Q: What does LDA on r2SCAN+rVV10 geometries give for free-standing TiO2 in the rutile structure (P42/mnm, (101) slab, thickness = 6 cation layers) (in-plane cell optimized, areas taken as A_0 (as cut), no surface passivation) (remark: not checked against measurements; these methods wrongly put other TiO2 phases below rutile)?
A: The energy relative to the bulk rutile (P42/mnm) phase is 353.3 meV per cation.